DFT results

Within optB86b-vdW, a sheet of CaPb2O2Cl2 (C2/m) (2 layers) is found to have a valence band maximum below the vacuum level of 6.15 eV.

Cl substituting for S (site 1 of 3) in PdNb2S6 (C2/m) (5.56% Cl) was studied in rVV10, where its mean density of states in a window of roughly ±0.4 eV centred on E_F equals 0.205 states/eV per atom.